Simulation summary

We ran HSE06 hybrid DFT on the Ag_Ti defect in rutile (TiO2) (charge -2, spin 1/2, about C2h symmetry, nucleus: Ag with 6 O at 2.10 to 2.30 Å, part of the defect and with the most spin) (remark: transition-metal guests' couplings missed their lab check; the orbital term is left out, and may be large) and found that its smallest-magnitude principal value of the ¹⁰⁷Ag hyperfine tensor is 18.9 MHz, its principal ¹⁰⁷Ag hyperfine coupling constant of intermediate magnitude is 91.7 MHz, its largest-magnitude principal value of the ¹⁰⁷Ag hyperfine tensor is 148 MHz and its core-polarization contribution to the ¹⁰⁷Ag Fermi-contact hyperfine term is 21.6 MHz.